When monoclinic PdSe₅ [P2/m] is calculated with r2SCAN meta-GGA, the average Se nearest-neighbor distance is 2.503 Å.
When monoclinic Y₂H₂Te₃Se [Pm] is calculated with HSE06+D3, the average Se nearest-neighbor distance is 2.899 Å and the average Te nearest-neighbor distance is 2.088 Å.
When CsNa2SbSeS3 [Cm] is calculated with r2SCAN meta-GGA, the average Se nearest-neighbor distance is 2.483 Å and the average S nearest-neighbor distance is 2.345 Å.
When Ag2Hg2P2Se3S5 [P1] is calculated with r2SCAN meta-GGA, the average Se nearest-neighbor distance is 2.235 Å.
When monoclinic MgAg₂SiSe₂S₂ [Pc] is calculated with DFT (PBEsol), the average Se nearest-neighbor distance is 2.288 Å and the average S nearest-neighbor distance is 2.144 Å.
When triclinic SrAs₂Se₃S [P1] is calculated with r2SCAN meta-GGA, the average Se nearest-neighbor distance is 2.410 Å.
When triclinic ordered BaSrTiSe₃.₅S₀.₅ [P1] is calculated with HSE06 hybrid DFT, the average Se nearest-neighbor distance is 2.366 Å.
We ran r2SCAN meta-GGA on monoclinic ordered Ba₂SiSe₃.₅S₀.₅ [Pm] and found that its average Se nearest-neighbor distance is 2.272 Å and its average S nearest-neighbor distance is 2.124 Å.
We ran r2SCAN meta-GGA on monoclinic AgHgPSe₄ [Pc] and found that its average Se nearest-neighbor distance is 2.230 Å.
When monoclinic Ba₂Cu₂HfSe₅ [C2/m] is calculated with r2SCAN meta-GGA, the average Se nearest-neighbor distance is 2.427 Å.
When orthorhombic AgHg₂BSe₃S [Pmn2₁] is calculated with HSE06 hybrid DFT, the average Se nearest-neighbor distance is 2.079 Å.
When monoclinic YHTeSe [Pm] is calculated with HSE06+D3, the average Se nearest-neighbor distance is 2.191 Å and the average Te nearest-neighbor distance is 2.300 Å.